Simulation summary

hybrid DFT (HSE06) predicts that hexagonal U-Rh-Al compound URhAl (space group P6̄2m) (+2.25% uniaxial strain along [0001], other dimensions held) has a D(E) averaged from about 0.2 eV below to about 0.2 eV above EF of 0.486 states/eV per atom, a spin polarization near the Fermi level of 9.11 % and a largest local spin magnetic moment μ_spin of 2.004 μB. In experiments on unstrained URhAl (ZrNiAl type, P-62m), the ordered moment is 0.94 μB (for U, polarized neutron diffraction). optPBE-vdW predicts that Pt3Pd4Sn (space group C2/m) has a D(E) averaged from about 0.2 eV below to about 0.2 eV above EF of 1.050 states/eV per atom. hybrid DFT (HSE06) gives rhombohedral Hf-Zr-Pt-Pd compound Hf₃Zr₃PtPd (space group R3) a D(E) averaged from about 0.2 eV below to about 0.2 eV above EF of 0.782 states/eV per atom. vdW-DF2 gives rhombohedral Cu-Au-Sn compound Cu₃AuSn₆ (space group R3̄m) (-1% uniaxial strain along [0001]) a D(E) averaged from about 0.2 eV below to about 0.2 eV above EF of 0.425 states/eV per atom. vdW-DF gives rhombohedral Ag₅HF₄ (space group R3̄m) a D(E) averaged from about 0.2 eV below to about 0.2 eV above EF of 0.064 states/eV per atom. AM05 gives monoclinic PdCo₂AsTe (space group P2₁/m) a D(E) averaged from about 0.2 eV below to about 0.2 eV above EF of 0.519 states/eV per atom. SG4 gives hexagonal Sc₃AuGa₃Ge₂ (scandium gold gallium germanide) (space group P6̄2m) (on the lattice of Sc3NiGa3Ge2) a D(E) averaged from about 0.2 eV below to about 0.2 eV above EF of 0.530 states/eV per atom. vdW-DF-cx gives Ru3Ni (space group Pmm2) (-1.5% biaxial strain in the (001) plane) a D(E) averaged from about 0.2 eV below to about 0.2 eV above EF of 1.030 states/eV per atom and a mean magnitude of the group velocity on the Fermi surface of 3.395 10⁵ m/s. DFT (PBEsol) gives orthorhombic Cd-Cu compound Cd₇Cu (space group Cmmm) a D(E) averaged from about 0.2 eV below to about 0.2 eV above EF of 0.286 states/eV per atom. DFT (PBEsol) gives orthorhombic Mn₂Co₃NiAu₂N (space group Fmm2) (-2.25% biaxial strain in the (001) plane, other dimensions held) a D(E) averaged from about 0.2 eV below to about 0.2 eV above EF of 0.714 states/eV per atom, a spin polarization near the Fermi level of -21.16 %, a largest local spin magnetic moment μ_spin of 2.570 μB, a strain-induced change in total energy of 18.34 meV per atom and a direction-averaged in-plane stress σip (positive for tension) of -11.97 GPa. DFT (LDA) gives LaYAl2 (space group P4/mmm) a D(E) averaged from about 0.2 eV below to about 0.2 eV above EF of 0.436 states/eV per atom and a mean magnitude of the group velocity on the Fermi surface of 4.437 10⁵ m/s. rMS-RPBEl gives orthorhombic SnGa₂GeP₄ (space group Fmm2) (on the lattice of SnIn2GeP4) a D(E) averaged from about 0.2 eV below to about 0.2 eV above EF of 0.278 states/eV per atom. vdW-DF3-opt2 gives tetragonal Sr-Ag compound Sr₅Ag (space group P4/mmm) a D(E) averaged from about 0.2 eV below to about 0.2 eV above EF of 1.062 states/eV per atom. rSCAN gives tetragonal Fe-Ni-Al compound Fe₂NiAl₃ (space group P4/mmm) a D(E) averaged from about 0.2 eV below to about 0.2 eV above EF of 0.719 states/eV per atom, a spin polarization near the Fermi level of -65.37 % and a largest local spin magnetic moment μ_spin of 0.579 μB. DFT (r2SCAN) gives tetragonal Ca-Sc-Al compound CaScAl₆ (space group P4/mmm) (+3% biaxial strain in the (001) plane) a D(E) averaged from about 0.2 eV below to about 0.2 eV above EF of 0.340 states/eV per atom, a strain-induced change in total energy of 17.48 meV per atom and a direction-averaged in-plane stress σip (positive for tension) of 4.799 GPa. DFT (PBEsol) predicts that hexagonal Sr-La-Cu-Ag compound SrLa₂Cu₃Ag₃ (space group P6̄2m) (-1.6% uniaxial strain along [11-20]) has a D(E) averaged from about 0.2 eV below to about 0.2 eV above EF of 0.637 states/eV per atom, a strain-induced change in total energy of 0.766 meV per atom and a σ (uniaxial, tension positive) of -0.723 GPa. DFT (LDA) predicts that hexagonal Mo₂Ga₂C (molybdenum gallium carbide) (space group P6₃/mmc) (+1.6% uniaxial strain along [0001]) has a D(E) averaged from about 0.2 eV below to about 0.2 eV above EF of 0.409 states/eV per atom. DFT (r2SCAN) predicts that a two-dimensional structure of PdNb₂Se₆ (palladium niobium selenide) has a D(E) averaged from about 0.2 eV below to about 0.2 eV above EF of 0.153 states/eV per atom. DFT (PBEsol) gives V3MoC4 (space group P4/mmm) a D(E) averaged from about 0.2 eV below to about 0.2 eV above EF of 0.533 states/eV per atom, a VRH shear modulus G of 216.4 GPa, an E_VRH of 534.3 GPa, a C11 of 609.8 GPa, a C12 of 247.8 GPa and a C13 of 144.4 GPa. MN12-SX predicts that monoclinic SeTe (space group C2/m) (-1% biaxial strain in the (001) plane) has a D(E) averaged from about 0.2 eV below to about 0.2 eV above EF of 0.206 states/eV per atom and a mean magnitude of the group velocity on the Fermi surface of 8.869 10⁵ m/s. DFT (PBEsol) predicts that cubic Ni₈N (nickel nitride) (space group Fm3̄m) (spins alternating (001) planes) has a D(E) averaged from about 0.2 eV below to about 0.2 eV above EF of 1.393 states/eV per atom, a spin polarization near the Fermi level of -41.17 %, a largest local spin magnetic moment μ_spin of 0.605 μB and a total energy relative to the FM-initialised calculation of 0.00 meV per Ni atom. SCAN gives hexagonal NiMoSb₂ (nickel molybdenum antimonide) (space group P6₃/mmc) a D(E) averaged from about 0.2 eV below to about 0.2 eV above EF of 0.425 states/eV per atom. r2SCAN-L gives Hf2Ta3N4 (space group P-3m1) a D(E) averaged from about 0.2 eV below to about 0.2 eV above EF of 0.311 states/eV per atom. vdW-DF2 predicts that monoclinic Zr₂TaS₅Te (space group Cm) (+1% biaxial strain in the (001) plane, other dimensions held) has a D(E) averaged from about 0.2 eV below to about 0.2 eV above EF of 0.436 states/eV per atom. DFT (r2SCAN) gives Ba4Ga (space group I4/m) a D(E) averaged from about 0.2 eV below to about 0.2 eV above EF of 0.829 states/eV per atom, a VRH shear modulus G of 6.24 GPa, an E_VRH of 15.84 GPa, a C11 of 14.86 GPa, a C12 of 10.47 GPa and a C13 of 5.78 GPa. DFT (r2SCAN) gives rhombohedral Co-Cu compound CoCu₆ (space group R3̄) a D(E) averaged from about 0.2 eV below to about 0.2 eV above EF of 0.394 states/eV per atom, a spin polarization near the Fermi level of -23.15 %, a VRH shear modulus G of 61.29 GPa, an E_VRH of 162.9 GPa, a C11 of 260.7 GPa and a C12 of 113.2 GPa. PBEsol+D3(BJ)+SOC gives delta-AuSn (+0.75% uniaxial strain along [0001]) a D(E) averaged from about 0.2 eV below to about 0.2 eV above EF of 0.351 states/eV per atom and a mean magnitude of the group velocity on the Fermi surface of 10.70 10⁵ m/s. DFT (r2SCAN) predicts that GdPd2Si2 (space group I4/mmm) has a D(E) averaged from about 0.2 eV below to about 0.2 eV above EF of 0.478 states/eV per atom, a spin polarization near the Fermi level of -10.89 % and a largest local spin magnetic moment μ_spin of 6.820 μB. BLYP predicts that γ-TiAl (space group P4/mmm) (+3% shear strain between [110] and [001]) has a D(E) averaged from about 0.2 eV below to about 0.2 eV above EF of 0.928 states/eV per atom, a mean magnitude of the group velocity on the Fermi surface of 3.587 10⁵ m/s, a strain-induced change in total energy of 4.516 meV per atom and a shear stress of 2.855 GPa. WC predicts that Ga3AsBi2 (space group P4/mmm) has a D(E) averaged from about 0.2 eV below to about 0.2 eV above EF of 0.466 states/eV per atom. OFR2 gives SnSeTe (space group C2/m) (+0.5% biaxial strain in the (100) plane) (remark: doubtful: the average over energy may be far from the value at the Fermi level itself, and can even change the other way) a D(E) averaged from about 0.2 eV below to about 0.2 eV above EF of 0.423 states/eV per atom. rVV10 gives monoclinic Ti₂MoSeTe₅ (space group Cm) a D(E) averaged from about 0.2 eV below to about 0.2 eV above EF of 0.952 states/eV per atom.